{"compound": "cubic Co1 Si2", "space_group": "Fm-3m", "system": "freestanding 0.75 nm thick membrane with (110) surface orientation, made, 4 atomic layers, with 5 Cl atoms/nm² adsorbed in an ordered layer on the top face, 300 K, current along [1-10]", "method": "r2SCAN", "remark": "not checked against measurements", "ballistic conductance per width [G₀/nm]": 5.04, "ballistic conductance per cross-sectional area [×10¹⁵ S/m²]": 0.519, "ratio to the bulk's ballistic conductance per area": 0.650, "ratio to the bulk's conductivity (at the same constant relaxation time)": 0.375, "ratio to the clean film's ballistic conductance (along the same crystal direction)": 0.694}
{"compound": "HCl* + O* -> OH* + Cl* step on the Ru(0001) slab", "method": "r2SCAN+rVV10//rev-vdW-DF2", "remark": "the same calculation in rev-vdW-DF2 missed its lab check; a lower minimum lies just before the saddle; the top lies below the separated reactants or products", "activation barrier from the separately adsorbed reactants [eV]": -0.09}
{"compound": "amorphous In-Ga-O with In:Ga = 1:2", "system": "Ga atom (bonded to 5 O; 3.96 Å from the defect) at an O vacancy (charge 0; the missing O was bonded to 1 In and 3 Ga; nearest metals In at 1.8 Å, Ga at 1.9 Å, Ga at 2.3 Å, Ga at 2.3 Å and Ga at 3.2 Å)", "method": "r2SCAN", "remark": "such values missed their lab check; a learned potential made the glass", "quadrupole coupling C_Q of ⁷¹Ga [MHz]": -17.0, "field-gradient asymmetry η": 0.69}
{"compound": "dissociative attachment of a free electron to an isolated AsH molecule producing As and H⁻", "method": "ωB97M-V//ωB97X-D3(BJ)", "remark": "not checked against measurements", "thermochemical threshold energy at 0 K [eV]": 2.01}
{"compound": "amorphous SiO2 with 4.1 Si-CH3 per nm²", "system": "C atom (in C2H4O2; bonded to 2 O and C, and to C of the surface) of reacted acetic acid (turned into C3H7O2 (with CH3 from the slab, on Si)), coverage 0.69 per nm²", "method": "HSE06 ΔSCF on r2SCAN+rVV10 geometries", "remark": "its lab check passed, but had no case like this; one small patch, and a learned potential made the glass; other products may be lower", "core-level C 1s binding energy (from the vacuum level of the adsorbate-free surface, calibrated to one measured line) [eV]": 292.93}
{"compound": "diamond cubic Si", "system": "interstitial Re (Re_i), in its lowest form at each charge", "method": "r2SCAN", "relaxation volume (charge 0) [Å³]": -0.1, "slope of the formation energy with tensile biaxial strain in the (001) plane (charge 0) [meV/%]": 0, "slope of the formation energy with tensile strain under uniaxial stress along [110] (charge 0) [meV/%]": 0}
{"compound": "clean a-InGaZnO4 slab", "system": "surface Zn atom (bonded to 3 O, and to C of the adsorbate; 1.6 Å below the adsorbate-free surface's top heavy atom) beside intact adsorbed GaMe3, coverage 0.86 per nm²", "method": "PBEsol ΔSCF on r2SCAN+rVV10 geometries", "remark": "its lab check passed, but had no case like this; one small patch, and a learned potential made the glass; at best metastable, as a reacted form is lower", "core-level Zn 2p3/2 binding-energy shift (relative to the substrate's own line) [eV]": 0.31}
{"compound": "Cl/Ag(111) (single adatom)", "method": "transition-state theory on PBEsol with r2SCAN+rVV10's prefactor", "remark": "the same calculation in r2SCAN+rVV10 missed its lab check on barriers", "rate per path of hopping in the easiest direction (25 °C) [s⁻¹]": 8.1e+10}
{"compound": "Ti(CH3)Cl3(ads) + AlCl3(ads) → Ti(CH3)Cl2(ads) + AlCl4(ads) on Al-terminated γ-TiAl(110)", "method": "harmonic transition-state theory on RPBE//rev-vdW-DF2", "remark": "may include the slab's own magnetism; further bonds break past the saddle", "log10 of the backward rate constant in s⁻¹ (300 °C, per site at unit coverages)": 10.5}
{"compound": "reaction Rh(EtCp)(chd)* → Rh(chd)* + (EtCp)* on Rh(111)", "system": "chd: 1,3-cyclohexadiene", "method": "RPBE//rev-vdW-DF2", "remark": "the path may rise further; only an estimate, as no saddle converged; the reactant is unbound in this method, so this means little", "activation barrier from the adsorbed reactant [eV]": 0.64}
{"compound": "an isolated pair of neutral Na and K atoms", "system": "lowest electronic state found, head-on collision, by centre-of-mass energy", "method": "scalar-relativistic ωB97M-V", "remark": "not checked against measurements", "distance of closest approach (at 1 eV) [Å]": 2.135, "distance of closest approach (at 3 eV) [Å]": 1.832, "distance of closest approach (at 10 eV) [Å]": 1.498, "distance of closest approach (at 30 eV) [Å]": 1.204, "distance of closest approach (at 100 eV) [Å]": 0.855, "distance of closest approach (at 300 eV) [Å]": 0.609}
{"compound": "monoclinic HfO2", "system": "N–C complex (NO–CO), charge +2, spin 1/2, on the O site with 3 Hf at a mean 2.08 Å and the O site with 3 Hf at a mean 2.08 Å, about C1 symmetry, nucleus: C with 1 N at 1.24 Å and 2 Hf at 2.27 to 2.38 Å, part of the defect and with the most spin", "method": "HSE06", "isotropic ¹³C hyperfine coupling a [MHz]": 19.2, "axial ¹³C hyperfine coupling b (A∥ = a + 2b) [MHz]": 40.5, "net spin on the atom (in its Voronoi cell) [electrons]": 0.415, "net s spin on the atom (in its PAW sphere) [electrons]": 0.009, "net p spin on the atom (in its PAW sphere) [electrons]": 0.200}
{"compound": "the second transition state in the aqueous cleavage of the Si-O bond of SiH2(OH)-OSiH3 (a cluster model of hydrogen silsesquioxane) by acid hydrolysis with H3O⁺", "system": "3 further explicit waters, etchant at 1 mol/L, associative path; at this point: Si-O breaks and H transfer", "method": "ωB97M-V/SMD//B3LYP-D4", "Si-O Wiberg bond order (bond to the leaving group)": 0.31, "intrinsic atomic orbital charge on the central Si [e]": 1.36, "intrinsic atomic orbital charge on the leaving O [e]": -0.85}
{"compound": "bare RuAl(110)", "system": "C atom (bonded to H, 2 C and Mg; one of 4 alike) of intact adsorbed MgCp2, coverage 1.00 per nm²", "method": "RPBE ΔSCF on r2SCAN+rVV10 geometries", "remark": "its lab check passed, but had no case like this; partly dissociated, with a bond stretched by over 18%; at best metastable, as a reacted form is lower", "core-level C 1s binding energy (from the Fermi level, calibrated to one measured line) [eV]": 284.07}
{"compound": "Si–N bond cleavage by aqueous OH⁻ in the silicon nitride cluster model Si(NHSiH3)(OH)2-NHSiH3", "system": "3 further explicit waters, etchant at 1 mol/L, associative path", "method": "r2SCAN-D4/SMD//B3LYP-D4", "remark": "this method missed its lab check", "Gibbs energy of the product complex relative to the separated reactants (25 °C) [kJ/mol]": -41.4}
{"compound": "amorphous phase of In-Ga-Zn-O with 2:3:1 cation stoichiometry", "system": "Zn atom (neighbours O at 1.93, 2.02, 2.04, 2.05 and 2.28 Å; nearest metal Ga at 2.67 Å; 5.21 Å from the defect) at an O vacancy holding one H (charge 0; as H on metal; the missing O was bonded to 1 In, 1 Ga and 1 Zn; nearest metals In at 1.9 Å, Zn at 2.1 Å, Ga at 2.3 Å, In at 3.3 Å and In at 3.4 Å)", "method": "HSE06 on r2SCAN geometries", "remark": "not checked against measurements; a learned potential made the glass; it may ionize in a larger cell; the isotropic part lacks core polarization; this form is never the stable one in HSE06", "isotropic ⁶⁷Zn hyperfine coupling [MHz]": 12.6, "principal ⁶⁷Zn hyperfine value (smallest in size) [MHz]": 11.9, "principal ⁶⁷Zn hyperfine value (middle in size) [MHz]": 12.1, "principal ⁶⁷Zn hyperfine value (largest in size) [MHz]": 13.7}